1. isolated slab with 5 metal-atom layers built from bulk ferroelectric Pca21 HfO2 in the (111) orientation, biaxially strained by -1.5%, bare surfaces, polar axis [001]: r2SCAN+rVV10 (remark: not checked against measurements) interlayer spacing between cation layers 1 and 2 (numbered from the positively polarized surface) 2.990 Å, interlayer spacing between cation layers 2 and 3 (numbered from the positively polarized surface) 3.001 Å, interlayer spacing between cation layers 3 and 4 (numbered from the positively polarized surface) 3.003 Å, interlayer spacing between cation layers 4 and 5 (numbered from the positively polarized surface) 2.991 Å